| Crystal | Method | Remark | Intrinsic activation energy of the surface step, from the adsorbed reactant [eV] |
|---|---|---|---|
| surface reaction CH$_3$C(C)CH_ads → CH$_2$C(C)CH_ads + H_ads on single-crystal Ru(10$\bar{1}$5) | r2SCAN+rVV10//rev-vdW-DF2 | the same calculation in rev-vdW-DF2 missed its lab check | 0.78 |